Simulation summary

compound; symmetry; functional; electronic permittivity; refractive index; birefringence; reflectance below the gap; electronic polarisability [Å³ per formula unit]
V4O3F9; P1; hybrid DFT (HSE06); 3.17; 1.78; 0.319; 0.079; 20.2